Calculated properties

With Meep, on r²SCAN with the gap of HSE06, we obtain for CaLaAgSeS2 [Pnma] an ER of the wire-grid polarizer (WGP) at 248 nm of 56.4 dB and a transmittance of the wire-grid polariser at a wavelength of 248 nm of 41 %.
With Boltzmann equation in r²SCAN+rVV10, we obtain for CuAu-ordered InGaP2 [P-4m2] (temperature: 300) a direction-averaged lattice thermal conductivity κ<sub>L</sub> at 300 K from dispersion-corrected r2SCAN of 58.3 W/m-K, a lowest directional κ<sub>L</sub> at 300 K (r2SCAN, phonon BTE) of 50.85 W/m-K, a κ<sub>L</sub>,max/κ<sub>L</sub>,min at 300 K (r2SCAN, BTE) of 1.22, an average phonon linewidth-to-frequency ratio at 300 K from the Boltzmann transport equation with r2SCAN of 0.26 % and a ratio of coherence conductivity κ<sub>c</sub> to total lattice thermal conductivity κ<sub>L</sub> at 300 K (BTE with the r2SCAN functional) of 0.05 %.
With r²SCAN+U, we obtain for Cu2 Ge2 O7 Pb1 [Cmcm] a mass density of 5.62 g/cm3 and an energy relative to the most stable decomposition products of 10 meV per atom.
With r2SCAN meta-GGA, we obtain for B16 Co3 Er4 [Pmm2] a formation energy per atom of -0.55 eV per atom.